Computed values

| formula | space group | case | functional | result |
|---|---|---|---|---|
| MoVS3Se | - | I substitutional on S (I_S) (site 2 of 3) in a sheet, 8.33% I | PBEsol | density of states N(E) averaged over approximately EF ± 0.4 eV 0.489 states/eV per atom |
| Hf2VZn | P4/mmm | - | r2SCAN | density of states N(E) averaged over approximately EF ± 0.4 eV 1.284 states/eV per atom |
| ordered MnAu5Al0.5In0.5 | I4/mmm | - | r2SCAN | density of states N(E) averaged over approximately EF ± 0.4 eV 0.338 states/eV per atom; near-EF spin polarization -14.18 %; largest local spin magnetic moment μ_spin 4.359 μ_B |
| CaPd2Sb | Pnma | - | r2SCAN+SOC | density of states N(E) averaged over approximately EF ± 0.4 eV 0.307 states/eV per atom |
| Ti6TaAlC4 | P-6m2 | - | LDA | density of states N(E) averaged over approximately EF ± 0.4 eV 0.479 states/eV per atom |
| Sc8P3S4 | C2/m | - | r2SCAN | density of states N(E) averaged over approximately EF ± 0.4 eV 0.400 states/eV per atom |
| Zr2Pd3NiAl2 | P3m1 | neutral Al monovacancy (V_Al) (next to 3 Ni and 3 Pd), 32-atom cell | PBEsol | density of states N(E) averaged over approximately EF ± 0.4 eV 0.604 states/eV per atom |
| Sc2C | P-3m1 | N substituting for C, 1 in 9 | PBEsol | density of states N(E) averaged over approximately EF ± 0.4 eV 0.839 states/eV per atom |
| Nb2CN | P3m1 | neutral Nb monovacancy (V_Nb) (site 2 of 4), 32-atom cell | r2SCAN+SOC | density of states N(E) averaged over approximately EF ± 0.4 eV 0.315 states/eV per atom |
| Hf3NbS8 | P-3m1 | - | HSE06+D3(BJ) | density of states N(E) averaged over approximately EF ± 0.4 eV 0.160 states/eV per atom |
| L12 Fe3Al | Pm-3m | Pd substituting for Fe, 8.33% Pd | r2SCAN | density of states N(E) averaged over approximately EF ± 0.4 eV 0.492 states/eV per atom; near-EF spin polarization -42.15 %; net spin magnetic moment per cell 27.16 μ_B; largest local spin magnetic moment μ_spin 2.631 μ_B |
| ordered Zr0.125Ti0.875N | Cmmm | neutral Ti monovacancy (V_Ti) (site 2 of 4), 32-atom cell | N12 | density of states N(E) averaged over approximately EF ± 0.4 eV 0.404 states/eV per atom |
| CuInGe2O6 | R3 | Pb substitutional on Cu (Pb_Cu), 1 in 4 | HSE06 | density of states N(E) averaged over approximately EF ± 0.4 eV 0.033 states/eV per atom |
| Zr5Ni4Al | P4/m | - | r2SCAN+rVV10 | density of states N(E) averaged over approximately EF ± 0.4 eV 0.712 states/eV per atom |
| SnPt3S2Se6 | Pm | - | rVV10 | density of states N(E) averaged over approximately EF ± 0.4 eV 0.165 states/eV per atom |
| Mg2Pd9Au | P4/mmm | neutral antisite Mg on the Pd sublattice (Mg_Pd) (site 1 of 4), 24-atom cell | rev-vdW-DF2 | density of states N(E) averaged over approximately EF ± 0.4 eV 0.781 states/eV per atom |
| Mg3Pt3Zn2 | P63/mcm | - | LDA | density of states N(E) averaged over approximately EF ± 0.4 eV 0.352 states/eV per atom |
| MgZr3Ti2 | P4/mmm | - | r2SCAN | density of states N(E) averaged over approximately EF ± 0.4 eV 1.034 states/eV per atom |
| Au3In4 | C2/m | neutral Au monovacancy (V_Au) (next to 1 Au and 7 In), 28-atom cell | r2SCAN+SOC | density of states N(E) averaged over approximately EF ± 0.4 eV 0.381 states/eV per atom |
| TaNbWVS8 | Pmm2 | - | rVV10 | density of states N(E) averaged over approximately EF ± 0.4 eV 0.454 states/eV per atom; largest local spin magnetic moment μ_spin 1.087 μ_B; mixing energy relative to Ta2WVS8 and Nb2WVS8 in the Pmm2 structure -2.287 meV atom⁻¹ |
| Pt2In3 | P-3m1 | Fe substituting for In (6-fold site), 16.7% Fe | PBEsol | density of states N(E) averaged over approximately EF ± 0.4 eV 0.481 states/eV per atom; near-EF spin polarization -39.46 %; net spin magnetic moment per cell 3.532 μ_B; largest local spin magnetic moment μ_spin 3.227 μ_B |
| Mn | P6_3/mmc | neutral interstitial Mn (Mn_i), 36-atom cell | r2SCAN+rVV10 | density of states N(E) averaged over approximately EF ± 0.4 eV 1.167 states/eV per atom |
| Ta3Ni | Pm-3n | - | HSE06 | density of states N(E) averaged over approximately EF ± 0.4 eV 0.775 states/eV per atom |
| Y9Al3S2O | P-3m1 | - | HSE06 | density of states N(E) averaged over approximately EF ± 0.4 eV 0.527 states/eV per atom |
| YAl4Sn | F-43m | - | r2SCAN+SOC | density of states N(E) averaged over approximately EF ± 0.4 eV 0.544 states/eV per atom |
| Mg2La3Ag | C2/m | Y substitutional on La (Y_La) (next to 4 Ag, 6 La and 4 Mg), 1 in 12 | rev-vdW-DF2 | density of states N(E) averaged over approximately EF ± 0.4 eV 1.024 states/eV per atom |
| FeCoHfSi2 | I-4m2 | Au substituting for Co, 1 in 5 | HSE06 | density of states N(E) averaged over approximately EF ± 0.4 eV 0.271 states/eV per atom |
| W5MoN6 | P3m1 | neutral W monovacancy (V_W) (site 5 of 5), 48-atom cell | optPBE-vdW | density of states N(E) averaged over approximately EF ± 0.4 eV 0.613 states/eV per atom |
| LiCu2Ag2Zn4 | Immm | - | LDA | density of states N(E) averaged over approximately EF ± 0.4 eV 0.267 states/eV per atom |
| ScHCl | R-3m | Bi substituting for Sc, 1 in 8 | SG4 | density of states N(E) averaged over approximately EF ± 0.4 eV 0.192 states/eV per atom |
| Mg4Au2Zn | R-3m | - | mBEEF | density of states N(E) averaged over approximately EF ± 0.4 eV 0.274 states/eV per atom |
| Zr5Al2Sb | Fmmm | - | PBEsol | density of states N(E) averaged over approximately EF ± 0.4 eV 1.101 states/eV per atom |